B on Si's site next to interstitial H in diamond cubic Si in Fd-3m (charge 0, C3v symmetry, atom: the defect's B, with 1 H and 3 Si as neighbours) was studied in r²SCAN, where its highest single-atom vibrational wavenumber with all other atoms frozen equals 597 cm-1, its middle principal Einstein frequency of the atom with the rest of the lattice held fixed equals 592 cm-1 and its lowest principal Einstein frequency of the atom with the rest of the lattice held fixed equals 535 cm-1. Within HSE06 at r2SCAN's lattice, the Al_Si-Na_i associate in α-quartz SiO2 in P3221, No. 154 (charge 0, C1 symmetry, atom: the defect's Al, with 4 O as neighbours) is found to have a highest single-atom vibrational wavenumber with all other atoms frozen of 630 cm-1. The Ca_Hf-N_O associate in monoclinic HfO2 (charge +2, at a 3-fold site of O, C1 symmetry, atom: the defect's N, with 2 O, 2 Hf and 1 Ca as neighbours) was studied in r²SCAN, where its highest single-atom vibrational wavenumber with all other atoms frozen equals 867 cm-1, its middle principal Einstein frequency of the atom with the rest of the lattice held fixed equals 700 cm-1 and its lowest principal Einstein frequency of the atom with the rest of the lattice held fixed equals 347 cm-1. The F_C defect in 4H-SiC in P63mc, No. 186 (4H polytype, charge +1, Cs symmetry, atom: the defect's F, with 2 Si as neighbours) was studied in r²SCAN, where its highest single-atom vibrational wavenumber with all other atoms frozen equals 386 cm-1, its middle principal Einstein frequency of the atom with the rest of the lattice held fixed equals 334 cm-1 and its lowest principal Einstein frequency of the atom with the rest of the lattice held fixed equals 253 cm-1. Within PBEsol at r2SCAN's lattice, the Si_i defect in beta-Si3N4 (charge -2, Cs symmetry, atom: the defect's Si, with 2 N and 4 Si as neighbours) is found to have a highest single-atom vibrational wavenumber with all other atoms frozen of 403 cm-1.